Calculated properties

formula, symmetry, system, theory, remark, result
"SiOₓ glass (x = 1.75, simulated as Si40O70)", -, "reaction Si-O + HCl → Si-Cl + H-O of one molecule with one Si-O bond, a single typical 1.63 Å bond between the attacked Si (bound to 4 O) and the leaving O (bound to 2 Si, bond angle 137°)", transition-state theory on r²SCAN+rVV10, "not checked against measurements; the glass is a bond-switching model; may be several orders of magnitude too high; rough, as the saddle's unstable mode wasn't resolved; no tunnelling or back reaction", "log10 of the rate constant in s⁻¹ from the pre-reaction complex at 25 °C -17.7; log10 per-bond rate (s⁻¹, equilibrated with 1 bar of gas, 25 °C) -20.8"
hydroxylated anatase TiO2(001) surface (4.7 terminal OH/nm²), -, "O atom (in C2H7O3Ti; bonded to C and Ti) of the adsorbed product of the step O-Ti(OMe)3* + H2O → O-Ti(OH)(OMe)2* + MeOH (earlier: Ti(OMe)4 monomer binds at O-H and loses OMe as MeOH), at a coverage of 0.78/nm²", r²SCAN on r²SCAN+rVV10 geometries, the real surface's full reconstruction is left out; the product may have lower forms, "Q_Bader of O (ground state) -1.12 e; net Bader charge of the core-ionized oxygen atom, core-hole charge included -0.68 e; gain in QTAIM electron population of the adsorbate due to the core hole (exaggerates the charge transfer) 0.27"
"reaction in which HF, acting with HCl, splits the Si–O bond of Si(CH3)2(OH)–OSiH3 (a cluster model of a low-dielectric-constant organosilicate) in water", -, associative route in 1 M pre-associated etchant with 3 extra explicit solvent waters, ωB97M-V/SMD//B3LYP-D4, this method missed its lab check, Gibbs energy of activation at 25 °C taken as the largest increase from the reactants or any preceding minimum 59.1 kJ mol⁻¹; lg(k/s⁻¹) per bond from Eyring theory at 25 °C and c(preassociated etchant) = 1 mol/L 2.4
GaInZnO4, R3m, "point defect Gd_In, ordered structural model, uncharged defects at 1 × 10²⁶ m⁻³, orientation-averaged", PBEsol (partly with r²SCAN force constants) + T-matrix and Boltzmann transport, "the same calculation in r2SCAN missed its lab check; the real, disordered material conducts heat much less well; probably a little high, from the phonon mesh", relative decrease in lattice thermal conductivity κ_L at 300 K 8.8 %; 1/κ_defective − 1/κ_pristine at 300 K 4.2 m K/kW
metathesis reaction WBr5 + SiH2Cl2 → WBr4Cl + SiH2BrCl in the gas phase, -, -, r²SCAN-D4//ωB97X-D3(BJ), not checked against measurements; strong spin-orbit coupling is left out, ΔH of reaction at 298 K 4.4 kJ mol⁻¹
an O vacancy with added H near the interface of monoclinic HfO2(001) on amorphous SiO2, -, 0.2 Å into the monoclinic HfO2 from interface 1, HSE06, one site in one model; the defect moves or rebonds away from this site; the passivant doesn't stay bonded at the defect; includes a wider rearrangement of the stack; its depth differs with its charge; not checked against measurements, binding energy (positive if bound) relative to interstitial H 3.2 Å into the amorphous SiO2 (Fermi level at the VBM of monoclinic HfO2) -0.89 eV; binding energy (positive if bound) relative to interstitial H 3.2 Å into the amorphous SiO2 (Fermi level at mid-gap of monoclinic HfO2) -0.89 eV
HfO2, P42/nmc, point defect Co_Hf, r²SCAN with HSE06 band edges, this method missed its lab check on levels, "zero-phonon energy for electron capture at a centre of charge -1 4.02 eV; Franck–Condon shift for electron capture at charge -1 1.11 eV; avg. phonon energy (e⁻ capture at q = -1) 58 meV; S (Huang–Rhys, lower bound) for e⁻ capture at q = -1 19.2; configuration-coordinate crossing-point barrier for electron capture by the -1 charge state 1.89 eV; PL FWHM (300 K, electron capture, initial charge -1) 0.67 eV"
amorphous In-Zn oxide (In:Zn = 5:1), -, "O atom (bonded to 4 In at 2.15 to 2.34 Å), defect-free, quenched sample 4", LAK on r²SCAN geometries, such values missed their lab check; a learned potential made the glass, C_Q (e²qQ/h) of ¹⁷O 1.70 MHz
transition state of the gas-phase reaction HfCp2Cl2 + SiH(OSiH3)3 → HfHCpCl2 + Si(OSiH3)3(cyclo[CHCHCHCHCH]), -, singlet path; second reactant: a molecular model of a hydride; surface modeled: silica, ωB97X-D3(BJ), -, r(Si–C) for the bond being formed 2.10 angstrom; forming-bond Si-C Mayer BO 0.66
Ga vacancy decorated with 3 H atoms near the Al2O3/GaN(0001) interface, -, "0.8 Å deep in GaN, interface 1, Ga-face (0001) GaN/Al2O3", r2SCAN, one site in one model; a metastable level in HSE06; the defect moves or rebonds away from this site; includes a wider rearrangement of the stack; the same calculation in HSE06 missed its lab check, +3/+2 trap level above the GaN valence band edge 0.94 eV
"Si(100)(2×1)-H, one H atop each dimer atom", -, "etch step I(g) → I (on its neighbour Si), with the surface's Si-Si (the named bond) parted, and Si-H formed (the first reaction of I• near the Si-Si dimer bond of (*Si)2(*SiH)SiI), periodic surface cell, 1.18 nm² in area", HSE06-D3(BJ)//r²SCAN+rVV10, not checked against measurements; without the halogen atom's spin-orbit coupling, reaction energy from the separated reactants to the product -0.95 eV
N2 on the (110) surface of molybdenum precovered with 1.7 C6H6 species per nm², -, slab area 1.75 × 10⁻¹⁴ cm² per cell, rev-vdW-DF2, -, minimum adsorbate–surface N–Mo distance 2.07 angstrom; N-N bond length of the adsorbed species 1.33 angstrom
hexagonal GaN, -, "S_N-O_N complex, M_tot = 1 μ_B at q = +1, M_tot = 0 μ_B at q = 0", HSE06, one charge is never the lowest (negative U); the pair isn't bound at some charges; from an extrapolated curve; such values missed their lab check, structural relaxation energy of the q = 0 state from the atomic positions of the q = +1 state 0.95 eV
bare bixbyite In2O3(111), -, "surface O atom (bonded to 3 In, and to Hf of the adsorbate; 0.2 Å above the adsorbate-free surface's top heavy atom) beside intact adsorbed HfCl4, coverage 0.56 per nm²", r²SCAN on r²SCAN+rVV10 geometries, "partly dissociated, with a bond stretched by over 18%; at best metastable, as a reacted form is lower", "Q_Bader of O (ground state) -1.28 e; net Bader charge of the core-ionized oxygen atom, core-hole charge included -0.80 e"
substitutional S on an Si site at the coincidence interface between tetragonal MoSi2(110) and Si-terminated cubic 3C-SiC(111), -, "substituting for Si 1.0 Å from the interface plane, one solute atom per 0.71 nm², matched at 4:9 surface cells, rotated by 0.1°, SiC strained by -2% and -2.3%", r2SCAN, "not checked against measurements; an idealized interface, with no sites tried inside the SiC", segregation energy relative to a substitutional site in bulk MoSi2 (negative = favorable segregation) -1.84 eV
alpha-BeO, -, "palladium hopping between interstitial positions, path: the lowest for long-range travel within one plane, charge 0", PBEsol, not checked against measurements, "lowest principal value of the elastic dipole difference, saddle point minus orientation-averaged ground state (positive = expansive) -2.9 eV; intermediate principal value of the saddle-point elastic dipole tensor relative to the orientation-averaged ground state (positive = expansive) 3.4 eV; largest principal value of the saddle-point elastic dipole tensor relative to the orientationally averaged ground-state dipole tensor (positive for lattice expansion) 6.4 eV"
ordered Mg0.125Zn0.875Se, F-43m, "point defect C_i, ordered alloy", r²SCAN with HSE06 band edges, a lower state may be missing, most positive stable charge 2 e; lowest stable charge state -1 e
InF3(01-12), -, "ligand transfer F* + SiBr4 → Br* + SiFBr3, which hands Br to a top In atom (originally bonded to 6 F), periodic surface cell, 1.17 nm² in area", HSE06-D3(BJ)//r²SCAN+rVV10, not checked against measurements, "relative energy of the most stable bound configuration found, referenced to the separated reactants -1.62 eV; ΔE from the most strongly bound state found to the isolated products 0.56 eV"
grain boundary diffusion of N along the Σ5 (210)[001] symmetric tilt grain boundary in fcc Ir, -, -, RPBE, the same calculation in r2SCAN missed its lab check, "Q ∥ [001] (incl. any defect formation) 0.53 eV; Q ∥ [1-20] (incl. any defect formation) 1.12 eV; activation energy in the easiest direction minus the bulk value -1.47 eV; ΔQ + E_seg for the direction of lowest activation energy, with ΔQ = Q_gb − Q_bulk -2.60 eV"
bilayer of GaSe-type GaInSe2 (Se-In-Ga-Se from the bottom) on GaSe-type GaInSe2 (Se-Ga-In-Se from the bottom) sliding from AbbA BccB to AbbA CaaC stacking, -, "stacking written from the bottom layer up, anion sites capitalized", LDA, not checked against measurements, "in-plane lattice parameter a constrained to the monolayer value 3.823 angstrom; change in the vacuum-to-vacuum electric potential difference, top minus bottom 32.6 mV; switchable out-of-plane polarization P_2D (half the absolute change in dipole per area) 0.144 pC/m; energy barrier to lateral sliding of the layers 15.99 meV per unit cell; sliding energy barrier per unit area 1.263 meV/Å^2; maximum shear stress along the interlayer sliding path 294 MPa"
"wz-Zn0.67Mg0.33O with Sc and compensating vacancies on 8.33% and 4.17% of the cation lattice sites, respectively", -, "unstressed, one Zn26Mg16Sc4O48 SQS, uniform polarity inversion across the flat-layer hexagonal state", PBEsol, -, "ferroelectric polarization P_s along c, half of the total reversal 2P_s 66.0 μC/cm²"
"hydroxylated α-cristobalite SiO2(101) (4.9 OH/nm², single silanols)", -, "etch step (*O)SiF(CH3)2 + HF(g) + H2O(g) → *OH + H2O(g) + SiF2(CH3)2(g) (HF breaking the last Si-O back bond, with H2O as the proton's relay), simulation box with 1.63 nm² in-plane area", HSE06-D3(BJ)//r²SCAN+rVV10 with a CCSD(T) cluster correction, not checked against measurements, ΔE_ads of the co-adsorbed reactant pair (negative if favorable) -1.21 eV; relative energy of the separated products (separated reactants = 0) 0.07 eV; energy change on forming the adsorbed products from the separated reactants -1.15 eV; total desorption energy of the two gaseous products 1.21 eV
ordered Mg0.75Cd0.25Te, P-43m, "point defect P_i, ordered alloy", HSE06, a lower state may be missing; a charge may not be stable; this method missed its lab check on levels, "PL FWHM (300 K, electron capture, initial charge 0) 0.33 eV"
adsorbed CH on Rh(211) with preadsorbed C at 5.6 atoms/nm², -, slab area 1.07 × 10⁻¹⁴ cm² per cell, RPBE//rev-vdW-DF2, the same calculation in rev-vdW-DF2 missed its lab check on clean surfaces; the layer rearranges into a lower form than its reference, ΔE_f [CH4(g)/H2(g) reference] 1.12 eV; change in E_ads with respect to the pristine surface (positive = less strongly bound) 0.10 eV
gaseous Al(C5Me5), -, name: (pentamethylcyclopentadienyl)aluminium, binary-encounter-Bethe (BEB) theory on G0W0 levels//ωB97X-D3(BJ), not checked against measurements, total ionization cross section at an incident electron energy of 8 eV 0.227 Å²; total ionization cross section at an incident electron energy of 10 eV 1.89 Å²; total ionization cross section at an incident electron energy of 12 eV 3.51 Å²; total ionization cross section at an incident electron energy of 15 eV 6.73 Å²; total ionization cross section at an incident electron energy of 20 eV 13.6 Å²; total ionization cross section at an incident electron energy of 30 eV 22.8 Å²
θ-TaN(0001) capped by a complete NH layer in place of the next N plane, -, "reaction N-H* + InMe3 → N-InMe2* + CH4 (first ligand exchange), slab model with a 0.89 nm² lateral cell", RPBE//r²SCAN+rVV10, not checked against measurements; a structure isn't fully relaxed; its electronic state is in doubt, "pre-desorption reaction energy, from separated reactants to adsorbed products -0.07 eV; desorption energy of the gaseous product -0.15 eV"
amorphous indium-gallium oxide (3:1 In:Ga), -, "O atom (bonded to 3 In and 1 Ga; 3.22 Å from the defect) at interstitial H (charge -1; as a hydroxyl; nearest metals Ga at 2.3 Å, In at 2.4 Å, Ga at 2.6 Å, In at 2.6 Å and In at 3.4 Å)", HSE06 on r²SCAN geometries, "such values missed their lab check; a learned potential made the glass; it may ionize in a larger cell; metals trap two of the electrons, and in HSE06 such forms are almost never as stable as charge +1; the sign means little, as η is near 1", C_Q (e²qQ/h) of ¹⁷O -1.91 MHz
the reaction Ru(cymene)(chd)* + O* → Ru(cymene)* + cyclo[CH(O)CH2CH2CHCHCH]* on Ru(10-11), -, "chd: 1,3-cyclohexadiene, cymene: p-cymene", r²SCAN+rVV10//rev-vdW-DF2, this method puts whole depositions too far uphill, reaction energy with each species adsorbed separately -2.48 eV
first intermediate in the aqueous cleavage of the Ge-Si bond of Ge(OH)3-SiH3 (a cluster model of SiGe) by OH⁻ with N(CH3)4⁺, -, "3 further explicit waters, etchant at 1 mol/L, its parts already together, associative path; at this point: adduct", B3LYP-D4/C-PCM, -, Ge–Si distance to the leaving group 2.407 angstrom
Sb-site-doped InSb (F-43m) with 9.0×10²⁰ Se atoms per cm³ (6.25% of that sublattice), -, "periodically repeated neutral impurity, at the pure host's r2SCAN+rVV10 lattice constants, SOC not included", LAK on r²SCAN geometries, the same calculation in HSE06 missed its lab check, calculated change in the gap between the host-like VBM and CBM on doping -0.163 eV
amorphous In-Ga-Zn oxide (In:Ga:Zn = 1:3:6), -, "O atom (bonded to 1 In, 1 Ga and 2 Zn at 1.85 to 2.28 Å), defect-free, quenched sample 5", r²SCAN with semicore states, "such values missed their lab check; a learned potential made the glass; the sign means little, as η is near 1", C_Q (e²qQ/h) of ¹⁷O -2.95 MHz
an N vacancy near the interface of Si3N4 on the polar faces of Al0.25Ga0.75N, -, "3.9 Å into the Al0.25Ga0.75N from interface 1, the metal face, (0001), of Al0.25Ga0.75N against Si3N4, at a site bonded to 4 Ga", HSE06, one site in one model; this method missed its lab check, "isotropic HFCC (69Ga) of the atom with the largest spin population, charge state 0 2039.2 MHz"